{"formula": "an O vacancy with added F near the interface of amorphous Al2O3 on amorphous InGaZn4O7", "case": "2.2 Å into the amorphous InGaZn4O7 from interface 1", "xc": "HISS", "remark": "one site in one model; shallow levels aren't counted", "thermodynamically stable charge state for all Fermi levels in the gap of amorphous InGaZn4O7 [e]": 1}
{"formula": "V_O defect in the interface region of a-HfO2 on a-InGaZn4O7", "case": "2.9 Å deep in the a-InGaZn4O7 layer measured from interface 2, bonded to 1 Ga and 3 Zn", "xc": "HISS", "remark": "one site in one model; shallow levels aren't counted; a lower structure may be missing", "thermodynamically stable charge state for all Fermi levels in the gap of amorphous InGaZn4O7 [e]": 2}